First-principles data

Task: estimate the revPBE result for rhombohedral RuScAl2O6 (ruthenium scandium aluminum oxide) [R3, no. 146] (remark: doubtful: it includes the strain energy of another functional's geometry).
Answer: formation energy -2.28 eV atom⁻¹

Task: estimate the GGA-PBE result for tetragonal ordered Hf0.75Ti0.25Se2 [P-4m2, no. 115].
Answer: formation energy -0.95 eV atom⁻¹

Task: estimate the PBE+D3(BJ) result for monoclinic NaP2SbSe6 [C2, no. 5].
Answer: formation energy -0.31 eV atom⁻¹

Q: What does r²SCAN give for tetragonal PtCd3Se3Te [P4/mmm, no. 123]?
A: The formation energy is -0.38 eV atom⁻¹.

Task: estimate the GGA-PBE result for rhombohedral Mn3SbBi [R-3m, no. 166].
Answer: formation energy 0.22 eV atom⁻¹

Q: What does rSCAN give for monoclinic CuWSe4 (copper tungsten selenide) [P2/m, no. 10] (remark: doubtful: it includes the strain energy of another functional's geometry)?
A: The formation energy is -0.19 eV atom⁻¹.

Task: estimate the GGA-PBEsol result for CsCl-type TaMo.
Answer: formation energy -0.19 eV atom⁻¹

Task: estimate the GGA-PBE result for Hf2RuNi [Immm].
Answer: formation energy -0.57 eV atom⁻¹

Q: What does DFT-LDA give for rhombohedral Hf4ZrCN4 [R3m, no. 160] (remark: doubtful: it includes the strain energy of another functional's geometry)?
A: The formation energy is -1.95 eV atom⁻¹.

Q: What does GGA-PBE give for cubic ordered Zr0.75Ti0.25Se2 [P-43m, no. 215] (remark: doubtful: it includes the strain energy of another functional's geometry)?
A: The formation energy is -1.02 eV atom⁻¹.

Q: What does MACE-MPA-0 (machine-learned potential) give for trigonal InAuB2C2 [P-3m1, no. 164] (remark: doubtful: it includes the strain energy of another functional's geometry)?
A: The formation energy is 0.38 eV atom⁻¹.

Task: estimate the GGA-PBEsol result for orthorhombic KHClF [Ima2, no. 46].
Answer: formation energy -1.83 eV atom⁻¹

Q: What does GGA-PBE give for CuZr [Cmcm] (remark: doubtful: it includes the strain energy of another functional's geometry)?
A: The formation energy is -0.12 eV atom⁻¹.

Task: estimate the PET-OMat-S (machine-learned potential) result for TaWRu2Co2 [Imm2].
Answer: formation energy 0.01 eV atom⁻¹

Q: What does vdW-DF-C09 give for cubic Fe4N (iron nitride) [Pm-3m, no. 221]?
A: The formation energy is -0.20 eV atom⁻¹.
In experiments on it, the formation enthalpy is -2.5 kcal/mol (298 K).

Q: What does GGA-PBEsol give for K2Na2OI2 [I4/mmm]?
A: The formation energy is -1.34 eV atom⁻¹.

Q: What does MACE-MPA-0 (machine-learned potential) give for Au2BiScO4 [P-3m1]?
A: The formation energy is -1.53 eV atom⁻¹.

Task: estimate the PBE+D3 result for cubic Sn5C3 (tin carbide) [P-43m, no. 215].
Answer: formation energy 0.96 eV atom⁻¹

Q: What does rev-vdW-DF2 give for ZnPbO2 [P4mm]?
A: The formation energy is -1.18 eV atom⁻¹.

Task: estimate the GGA-PBE result for orthorhombic ZnSnPBi [I212121, no. 24] (remark: doubtful: it includes the strain energy of another functional's geometry).
Answer: formation energy 0.00 eV atom⁻¹

Task: estimate the GGA-PBE result for orthorhombic TaVS5 (tantalum vanadium sulfide) [Cmmm, no. 65].
Answer: formation energy -0.46 eV atom⁻¹

Task: estimate the r2SCAN+rVV10 result for cubic intermetallic CoCuNiSn [F-43m, no. 216] (remark: doubtful: it includes the strain energy of another functional's geometry).
Answer: formation energy 0.09 eV atom⁻¹

Q: What does GGA-PBEsol give for tetragonal BaFe2PBi [I4mm, no. 107]?
A: The formation energy is -0.42 eV atom⁻¹.

Q: What does GGA-PBE give for tetragonal BaMnGe (barium manganese germanide) [P4/nmm, no. 129]?
A: The formation energy is -0.33 eV atom⁻¹.